compound; space group; system; functional; remark; result; experimental value
W3MoTe8; Pm; -; PBE+D3(BJ); -; electronic density of states near the Fermi level (within about 0.4 eV) 0.315 states/eV per atom; -
corundum-type diindium trioxide; R-3c; -; GGA-PBEsol; -; "lattice parameter a 5.518 Å; length of lattice vector c 14.55 Å; mass density 7.210 g/cc; average nearest-neighbour interatomic distance 2.133 Å; avg. distance from In to its 6 NNs 2.197 Å"; a = 5.49, c = 14.52 Å (corundum type), density = 7.3115 g/cm³ (α, corundum)
W3Se5S; -; sheet; optB88-vdW; doubtful; E_vac − E_CBM 3.78 eV; -
HfZrCN; R3m; (11-20) surface, 9.7 Å film; GGA-PBE; doubtful: it includes the strain energy of another functional's geometry; surface energy σ 3.15 J/m2; -
Ge3Si; P3m1; -; r²SCAN; -; "calculated widest band gap in the vicinity of the Fermi level 0.337 eV; calculated highest occupied to lowest unoccupied eigenvalue gap 0.337 eV"; -
hafnium zirconate(100) surface; Pmmn; 7.1 Å slab; GGA-PBEsol; -; valence band maximum below the vacuum level 5.85 eV; -
NbWSi4(100) surface; Cmmm; 4.6 Å slab; MACE-MPA-0 (machine-learned potential); -; surface energy σ 1.73 J/m2; -
HfSiC2; P3m1; As substituting for C (next to 1 Si), 1 in 16; r²SCAN; -; substitution energy E_sub 3.11 eV; -
CdTeMoO6; P-42_1m; nanosheet, 2-layer slab; PBE+D3(BJ); -; "average nearest-neighbour interatomic distance 1.877 Å; thickness between the outermost atoms 17.02 Å; average spacing between adjacent layers 9.125 Å"; -
ScTiN2; Pmmn; neutral Ti vacancy, 32-atom cell, from the pure elements; LDA; doubtful: it includes the strain energy of another functional's geometry; defect formation enthalpy ΔHf 5.41 eV; -
BaSrZrMnO6; Pmmm; -; PET-OMat-S (machine-learned potential); "not the ground state; doubtful: the cell and its end members may not have kept one structure"; mixing energy relative to Sr2ZrMnO6 and Ba2ZrMnO6 in the P4/mmm structure 3.835 meV/atom; -
zinc-blende indium monoantimonide(110) surface; F-43m; 6.9 Å slab; GGA-PBEsol; doubtful: the gap is so narrow that the bands may be crossed or inverted; calculated energy band gap 0.10 eV; bulk InSb (sphalerite, F-43m): band gap = 0.17 eV (300 K, direct)